With DD-PBE0 on HSE06 geometries, we obtain for an Al<sub>Si</sub>-Si<sub>N</sub> pair in beta-trisilicon tetranitride (space group P6<sub>3</sub>/m) (charge +1, spin 1/2, on the N site with 3 Si at a mean 1.73 Å, about C1 symmetry, nucleus: Si with 3 N at 1.70 to 1.73 Å and 1 Si at 2.21 Å, 2.21 Å from the atom with the most spin) (remark: this charge is never the stable one) a net unpaired spin inside the atomic Voronoi polyhedron of 0.032 electrons.